DFT results

Q: What does HSE06 ΔSCF on r²SCAN+rVV10 geometries give for an I atom (bonded to Zr of the surface) of intact adsorbed SiH2I2 on bare monoclinic ZrO2(-111) (coverage 0.75 per nm²) (remark: its lab check passed, but had no case like this; partly dissociated, with a bond stretched by over 18%; at best metastable, as a reacted form is lower)?
A: The E_B(I 3d5/2) (adsorbate-free surface E_vac = 0, calibrated to one experimental line) is 624.20 eV.

Q: What does RPBE ΔSCF on r²SCAN+rVV10 geometries give for an I atom (bonded to Ti of the surface) of reacted SiI4 (split into I3Si (on Ti) and I (on Ti)) on clean TiN(100) slab (adsorbate coverage of 0.86 per nm²) (remark: its lab check passed, but had no case like this; other products may be lower)?
A: The I 3d5/2 BE (vs. E_F, one-point calibration to experiment) is 618.97 eV.

Task: estimate the r²SCAN ΔSCF on r²SCAN+rVV10 geometries result for an I atom (bonded to Si, and to Ti of the surface; one of 2 alike) of intact adsorbed SiH2I2 on bare, unpassivated (101) surface of the anatase polymorph of TiO2 (adsorbate coverage of 0.86 per nm²) (remark: its lab check passed, but had no case like this; at best metastable, as a reacted form is lower).
Answer: E_B(I 3d5/2) (adsorbate-free surface E_vac = 0, calibrated to one experimental line) 626.21 eV

Q: What does r²SCAN ΔSCF on r²SCAN+rVV10 geometries give for an I atom (bonded to Hf of the surface) of intact adsorbed SiI4 on hydroxylated monoclinic HfO2(-111), with 2.3 terminal OH and 2.3 bridging OH per nm² (coverage 0.76 per nm²) (remark: its lab check passed, but had no case like this; partly dissociated, with a bond stretched by over 18%; at best metastable, as a reacted form is lower)?
A: The E_B(I 3d5/2) (adsorbate-free surface E_vac = 0, calibrated to one experimental line) is 624.02 eV.

Task: estimate the PBEsol ΔSCF on r²SCAN+rVV10 geometries result for an I atom (bonded to 3 W of the surface; one of 4 alike) of reacted SiI4 (split into Si (on W) and 4 × I (on W)) on uncovered (110) face of tungsten (adsorbate coverage of 0.88 per nm²) (remark: its lab check passed, but had no case like this; other products may be lower).
Answer: I 3d5/2 BE (vs. E_F, one-point calibration to experiment) 620.17 eV